Simulation summary

HfZn₂Ga₂ [No. 63]
functional: HSE06
remark: doubtful: it includes the strain energy of another functional's geometry
formation energy: -0.29 eV/atom

hexagonal tungsten disilicide [No. 180], Sn on the Si site (Sn_Si), 1 in 18
functional: HSE06
calculated widest gap near the Fermi level: 0.326 eV
calculated gap between filled and empty levels: 0.326 eV
measured: WSi2 (hexagonal, P6222): band gap = 0.4 eV (film, thermal gap from intrinsic region above 800 K, metastable phase, sheet resistivity vs temperature)